At the r²SCAN+D3(BJ)-ATM level, BaSrCa2Cu2N2 [No. 38] shows an E_f of -0.51 eV/atom.
At the PBEsol level, Ge6SnSi3C6 [No. 6] shows an E_f of 0.42 eV/atom.
At the PBEsol level, NbCo2Al3 [No. 123] shows an E_f of -0.51 eV/atom.
At the PET-MAD-S 1.6 (machine-learned potential) level, Pb4SSe2Te [C2/m] shows an E_f of -0.63 eV/atom.
According to PBEsol, Ca4MgTe5 [No. 166] has an E_f of -1.48 eV/atom.
At the PBEsol level, ScAgSn [No. 186] shows an E_f of -0.54 eV/atom.
According to PET-MAD-S 1.6 (machine-learned potential), La2Pd2ZnSn [Pmc21] has an E_f of -0.84 eV/atom.
At the SG4 level, Ta2AgF12 [No. 2] (remark: doubtful: it includes the strain energy of another functional's geometry) shows an E_f of -2.69 eV/atom.
According to LDA, NbPdGe [No. 62] (remark: doubtful: it includes the strain energy of another functional's geometry) has an E_f of -0.53 eV/atom.
At the HSE06 level, V2Al3 [P4/m] (remark: doubtful: it includes the strain energy of another functional's geometry) shows an E_f of -0.29 eV/atom.
According to LDA, Cs2SnF6 [No. 164] has an E_f of -2.99 eV/atom.
At the r²SCAN+SOC level, Zr4TiZn [No. 65] shows an E_f of -0.03 eV/atom.
According to PBEsol, SrAlGa5 [P4mm] has an E_f of -0.23 eV/atom.
According to LDA, Sr6S5Se [C2/m] (remark: doubtful: it includes the strain energy of another functional's geometry) has an E_f of -2.42 eV/atom.
According to WC, Mn3CoSe4 [No. 215] (remark: not the ground state; doubtful: it includes the strain energy of another functional's geometry) has an E_f of -0.21 eV/atom.
According to HSE06, MgZnTe2 [Pna21] has an E_f of -0.82 eV/atom.
According to PET-OMat-S (machine-learned potential), TaTiMoAl8Ni [P3m1] has an E_f of -0.27 eV/atom.
At the r2SCAN level, La2Cu5PdNi4 [No. 65] shows an E_f of -0.28 eV/atom.
According to OFR2, Ca2PdIn [No. 123] (remark: doubtful: it includes the strain energy of another functional's geometry) has an E_f of -0.54 eV/atom.
At the r2SCAN level, Rb2AgPS4 [P-1] shows an E_f of -0.92 eV/atom.
According to HSE06+D3(BJ), InBi2Se4 [No. 166] (remark: doubtful: it includes the strain energy of another functional's geometry) has an E_f of -0.40 eV/atom.
According to PET-OMAD-S (machine-learned potential), Ca2Ag [Pnma] has an E_f of -0.20 eV/atom.
According to AM05, BeZn7Te8 [Amm2] (remark: doubtful: it includes the strain energy of another functional's geometry) has an E_f of -0.39 eV/atom.
According to OFR2, CeNiAl4 [No. 63] (remark: doubtful: it includes the strain energy of another functional's geometry) has an E_f of -0.54 eV/atom.
According to OFR2, HgZn2Se3 [Cc] (remark: doubtful: it includes the strain energy of another functional's geometry) has an E_f of -0.56 eV/atom.
According to r2SCAN, Zr3Co [No. 63] has an E_f of -0.15 eV/atom.
According to r²SCAN+rVV10, Ti3RhIr8 [P2/m] has an E_f of -0.77 eV/atom.
According to PBEsol, InAl3P2As2 [No. 160] has an E_f of -0.41 eV/atom.
At the MACE-MPA-0 (machine-learned potential) level, V2Fe3S4 [No. 8] shows an E_f of -0.51 eV/atom.
At the r²SCAN+SOC level, YbAgIn2 [Cmcm] shows an E_f of -0.43 eV/atom.
According to BLYP, CoNi3Si4 [No. 26] (remark: doubtful: it includes the strain energy of another functional's geometry) has an E_f of -0.26 eV/atom.
At the r²SCAN+SOC level, Ca2BiAs [P4/mmm] shows an E_f of -0.97 eV/atom.